Computed values

orthorhombic Cs2GeP2 in Ibam, no. 72, -2.4% isotropic strain within the (100) plane by PET-MAD-S 1.6 (machine-learned potential) -> lowest ω_opt(Γ) (< 0 if imaginary) 44.92 cm^-1